Computed values

According to DFT-r2SCAN, SnSi7 (Amm2) (+1.5% uniaxial strain along [001]) has a maximum distance from Si to its first-shell neighbors of 2.540 Å and a ⟨ε⊥⟩ of -0.397 %.
According to PET-OMat-S (machine-learned potential), Al4SnSiS2 (I-4) has a bulk modulus K of 56 GPa.
At the PET-OMAD-S (machine-learned potential) level, Zr2AuC (P63/mmc, no. 194) shows a bulk modulus K of 136 GPa.
At the DFT-PBEsol level, GdOs2Si2 (I4/mmm, no. 139) shows an atomic volume of 16.5 Å^3/atom.
According to SevenNet-l3i5 (machine-learned potential), La4In4SeS (C2/m) has an atomic volume of 29.4 Å^3/atom.
At the MACE-MPA-0 (machine-learned potential) level, ordered Mg0.4Cd0.2Zn0.4S (I-4m2, no. 119) shows an atomic volume of 22.5 Å^3/atom.
According to DFT-PBEsol, LiO (P42/mmc) (on the lattice of AgO) has an ab-plane ρ × λ of 12.66 10⁻¹⁶ Ω m² and a ρλ along the c-axis of 5.779 10⁻¹⁶ Ω m².
According to HSE06+D3(BJ), NbWSSe3 (P3m1) has an atomic volume of 19.1 Å^3/atom.
At the PBEsol+DMFT level, NiNbTe (P3m1, no. 156) shows a calculated energy gap of 0.00 eV.
At the WC level, AuSbSe2 (R-3m, no. 166) (remark: doubtful: it includes the strain energy of another functional's geometry) shows a formation enthalpy of 0.00 eV/atom.
According to DFT-PBEsol, SrRhCoP2 (I-4m2, no. 119) has an elastic stiffness c33 of 104.8 GPa, an elastic stiffness c44 of 38.07 GPa, a Voigt-Reuss-Hill Poisson ratio ν_VRH of 0.290, a polycrystalline longitudinal elastic wave velocity vl of 5.060 km s⁻¹, a transverse sound velocity vt of the polycrystalline aggregate of 2.750 km s⁻¹ and a Debye temperature from elastic constants of 356.1 K.
According to DFT-HSE06, CuMgAs (P63mc) has an elastic stiffness c44 of 12.55 GPa and a Voigt-Reuss-Hill Poisson ratio ν_VRH of 0.292.
According to DFT-PBEsol, BaSrSn2N4 (I-4) (+1% uniaxial strain along [110], other dimensions held) has a calculated energy gap of 1.19 eV.
At the r²SCAN+rVV10 level, 2H-SnS2 (P-3m1, no. 164) shows an atomic volume of 23.1 Å^3/atom.
According to DFT-PBEsol, SrNi3Si2 (P6/mmm, no. 191) has a bulk modulus K of 129 GPa.
At the PBE0-1/3 level, Zn6S3Se2Te (R3m, no. 160) shows a calculated minimum direct band gap of 2.484 eV.